Formula & Symmetry & Functional & Remark & Result \\
\hline
rhombohedral Ca$_{2}$SbS & No. 166 & r2SCAN+rVV10 & elastically unstable & stiffness matrix element C$_{11}$ 58.6 GPa; stiffness matrix element C$_{12}$ 51.2 GPa; stiffness matrix element C$_{13}$ 32.9 GPa; stiffness matrix element C$_{33}$ 108 GPa; stiffness matrix element C$_{44}$ 41.4 GPa; stiffness matrix element C$_{14}$ 18.6 GPa \\
monoclinic LaNiF$_{5}$ & No. 15 & r2SCAN+U & - & stiffness matrix element C$_{44}$ 28.4 GPa; stiffness matrix element C$_{55}$ 54.9 GPa; stiffness matrix element C$_{66}$ 13.2 GPa; stiffness matrix element C$_{15}$ 55.2 GPa; stiffness matrix element C$_{25}$ -22.4 GPa; stiffness matrix element C$_{35}$ -19.5 GPa \\
monoclinic Am(IO$_{3}$)$_{3}$ & No. 14 & r2SCAN meta-GGA & - & stiffness matrix element C$_{46}$ -1.0 GPa \\
Zn4Ga3Al & C2/m & r2SCAN meta-GGA & - & stiffness matrix element C$_{46}$ 0.3 GPa \\
monoclinic Sr$_{2}$InGa$_{2}$ & No. 12 & r2SCAN meta-GGA & - & stiffness matrix element C$_{44}$ 35.0 GPa; stiffness matrix element C$_{55}$ 27.7 GPa; stiffness matrix element C$_{66}$ 29.0 GPa; stiffness matrix element C$_{15}$ -4.2 GPa; stiffness matrix element C$_{25}$ 5.2 GPa; stiffness matrix element C$_{35}$ -0.7 GPa \\
tetragonal Ni$_{9}$InGe$_{2}$ & No. 123 & r2SCAN meta-GGA & - & stiffness matrix element C$_{11}$ 281 GPa; stiffness matrix element C$_{12}$ 152 GPa; stiffness matrix element C$_{13}$ 159 GPa; stiffness matrix element C$_{33}$ 278 GPa; stiffness matrix element C$_{44}$ 109 GPa; stiffness matrix element C$_{66}$ 111 GPa \\
orthorhombic La$_{2}$Au$_{3}$Ga & No. 25 & r2SCAN meta-GGA & - & stiffness matrix element C$_{44}$ 25.3 GPa; stiffness matrix element C$_{55}$ 19.8 GPa; stiffness matrix element C$_{66}$ 24.8 GPa \\
C7H13N3 & P-1 & r2SCAN+rVV10 & - & stiffness matrix element C$_{24}$ -4.7 GPa; stiffness matrix element C$_{25}$ -2.3 GPa; stiffness matrix element C$_{26}$ -0.1 GPa; stiffness matrix element C$_{34}$ 1.1 GPa; stiffness matrix element C$_{35}$ -1.4 GPa; stiffness matrix element C$_{36}$ 1.2 GPa \\
monoclinic BaCaLa$_{2}$Te$_{4}$ & No. 10 & r2SCAN+rVV10 & - & stiffness matrix element C$_{46}$ 19.2 GPa \\
In2TiO5 & Pnma & r2SCAN meta-GGA & - & stiffness matrix element C$_{11}$ 257 GPa; stiffness matrix element C$_{12}$ 141 GPa; stiffness matrix element C$_{13}$ 111 GPa; stiffness matrix element C$_{22}$ 342 GPa; stiffness matrix element C$_{23}$ 150 GPa; stiffness matrix element C$_{33}$ 273 GPa \\
ZnIn2Te4 & I-42m & r2SCAN+rVV10 & - & stiffness matrix element C$_{11}$ 46.1 GPa; stiffness matrix element C$_{12}$ 24.9 GPa; stiffness matrix element C$_{13}$ 25.4 GPa; stiffness matrix element C$_{33}$ 47.0 GPa; stiffness matrix element C$_{44}$ 24.4 GPa; stiffness matrix element C$_{66}$ 24.8 GPa \\
monoclinic Au$_{2}$Ga & No. 11 & r2SCAN meta-GGA & - & stiffness matrix element C$_{44}$ 26.0 GPa; stiffness matrix element C$_{55}$ 28.9 GPa; stiffness matrix element C$_{66}$ 26.3 GPa; stiffness matrix element C$_{15}$ -6.9 GPa; stiffness matrix element C$_{25}$ 1.5 GPa; stiffness matrix element C$_{35}$ -7.3 GPa \\
monoclinic CeO(SeO$_{4}$) & No. 15 & r2SCAN meta-GGA & - & stiffness matrix element C$_{11}$ 128 GPa; stiffness matrix element C$_{12}$ 11.7 GPa; stiffness matrix element C$_{13}$ 59.7 GPa; stiffness matrix element C$_{22}$ 10.7 GPa; stiffness matrix element C$_{23}$ 8.5 GPa; stiffness matrix element C$_{33}$ 120 GPa \\
orthorhombic ZrSn$_{2}$ & No. 70 & r2SCAN meta-GGA & - & stiffness matrix element C$_{11}$ 176 GPa; stiffness matrix element C$_{12}$ 24.7 GPa; stiffness matrix element C$_{13}$ 73.7 GPa; stiffness matrix element C$_{22}$ 185 GPa; stiffness matrix element C$_{23}$ 34.6 GPa; stiffness matrix element C$_{33}$ 248 GPa \\
La3Co2Ni4 & C2/m & r2SCAN meta-GGA & - & stiffness matrix element C$_{44}$ 26.3 GPa; stiffness matrix element C$_{55}$ 33.9 GPa; stiffness matrix element C$_{66}$ 26.3 GPa; stiffness matrix element C$_{15}$ -1.6 GPa; stiffness matrix element C$_{25}$ -14.9 GPa; stiffness matrix element C$_{35}$ -4.2 GPa \\
tetragonal HfNiGa$_{2}$ & No. 107 & r2SCAN meta-GGA & - & stiffness matrix element C$_{11}$ 235 GPa; stiffness matrix element C$_{12}$ 101 GPa; stiffness matrix element C$_{13}$ 107 GPa; stiffness matrix element C$_{33}$ 246 GPa; stiffness matrix element C$_{44}$ 102 GPa; stiffness matrix element C$_{66}$ 83.7 GPa \\
tetragonal Ni$_{4}$Cu$_{4}$Zn & No. 139 & r2SCAN meta-GGA & - & stiffness matrix element C$_{11}$ 319 GPa; stiffness matrix element C$_{12}$ 82.8 GPa; stiffness matrix element C$_{13}$ 151 GPa; stiffness matrix element C$_{33}$ 241 GPa; stiffness matrix element C$_{44}$ 112 GPa; stiffness matrix element C$_{66}$ 34.9 GPa \\
orthorhombic BaSr$_{2}$Fe$_{2}$N$_{4}$ & No. 71 & r2SCAN meta-GGA & elastically unstable & stiffness matrix element C$_{44}$ -22.9 GPa; stiffness matrix element C$_{55}$ 21.6 GPa; stiffness matrix element C$_{66}$ 27.1 GPa \\
triclinic Ca$_{8}$Al$_{3}$ & No. 2 & r2SCAN meta-GGA & - & stiffness matrix element C$_{44}$ 21.0 GPa; stiffness matrix element C$_{55}$ 21.3 GPa; stiffness matrix element C$_{66}$ 20.5 GPa; stiffness matrix element C$_{14}$ 0.2 GPa; stiffness matrix element C$_{15}$ 1.2 GPa; stiffness matrix element C$_{16}$ 0.8 GPa \\
CeUSbN2 & I4mm & r2SCAN meta-GGA & - & stiffness matrix element C$_{11}$ 190 GPa; stiffness matrix element C$_{12}$ 68.2 GPa; stiffness matrix element C$_{13}$ 42.8 GPa; stiffness matrix element C$_{33}$ 108 GPa; stiffness matrix element C$_{44}$ 29.2 GPa; stiffness matrix element C$_{66}$ 93.2 GPa \\
Hf2Pd3Cu3 & R32 & r2SCAN meta-GGA & - & stiffness matrix element C$_{11}$ 221 GPa; stiffness matrix element C$_{12}$ 152 GPa; stiffness matrix element C$_{13}$ 144 GPa; stiffness matrix element C$_{33}$ 206 GPa; stiffness matrix element C$_{44}$ 66.2 GPa; stiffness matrix element C$_{14}$ 40.7 GPa \\
monoclinic LaMoO$_{4}$F & No. 12 & r2SCAN meta-GGA & - & stiffness matrix element C$_{44}$ 8.9 GPa; stiffness matrix element C$_{55}$ 22.6 GPa; stiffness matrix element C$_{66}$ 4.4 GPa; stiffness matrix element C$_{15}$ 12.7 GPa; stiffness matrix element C$_{25}$ -2.6 GPa; stiffness matrix element C$_{35}$ 1.5 GPa \\
triclinic C$_{24}$H$_{46}$Cl$_{2}$P$_{2}$Pd & No. 2 & r2SCAN+rVV10 & - & stiffness matrix element C$_{45}$ -1.8 GPa; stiffness matrix element C$_{46}$ 2.0 GPa; stiffness matrix element C$_{56}$ -1.7 GPa \\
tetragonal Ni$_{2}$IrSn & No. 123 & r2SCAN meta-GGA & - & stiffness matrix element C$_{11}$ 320 GPa; stiffness matrix element C$_{12}$ 188 GPa; stiffness matrix element C$_{13}$ 147 GPa; stiffness matrix element C$_{33}$ 293 GPa; stiffness matrix element C$_{44}$ 117 GPa; stiffness matrix element C$_{66}$ 117 GPa \\
Ti2V2O7 & P1 & r2SCAN+U & - & stiffness matrix element C$_{45}$ -3.8 GPa; stiffness matrix element C$_{46}$ 9.7 GPa; stiffness matrix element C$_{56}$ -12.0 GPa \\
Y2Ni2Sn & Cmmm & r2SCAN meta-GGA & - & stiffness matrix element C$_{44}$ 45.8 GPa; stiffness matrix element C$_{55}$ 39.5 GPa; stiffness matrix element C$_{66}$ 55.6 GPa \\
CaPd2In & Fm-3m & r2SCAN meta-GGA & - & stiffness matrix element C$_{11}$ 113 GPa; stiffness matrix element C$_{12}$ 81.8 GPa; stiffness matrix element C$_{44}$ 33.5 GPa \\
Sr3CuFe2O8 & Pmm2 & r2SCAN+U & - & stiffness matrix element C$_{44}$ 41.4 GPa; stiffness matrix element C$_{55}$ 90.9 GPa; stiffness matrix element C$_{66}$ 101 GPa \\
monoclinic AgAuP$_{3}$ & No. 12 & r2SCAN meta-GGA & - & stiffness matrix element C$_{46}$ 3.6 GPa \\
LaSi5 & Immm & r2SCAN meta-GGA & - & stiffness matrix element C$_{44}$ 53.3 GPa; stiffness matrix element C$_{55}$ 41.4 GPa; stiffness matrix element C$_{66}$ 47.8 GPa \\
monoclinic La$_{4}$Sb$_{2}$PTe & No. 10 & r2SCAN+rVV10 & - & stiffness matrix element C$_{46}$ 21.0 GPa \\
tetragonal Ti$_{2}$AuAl & No. 123 & r2SCAN meta-GGA & - & stiffness matrix element C$_{11}$ 171 GPa; stiffness matrix element C$_{12}$ 121 GPa; stiffness matrix element C$_{13}$ 113 GPa; stiffness matrix element C$_{33}$ 206 GPa; stiffness matrix element C$_{44}$ 99.8 GPa; stiffness matrix element C$_{66}$ 92.2 GPa \\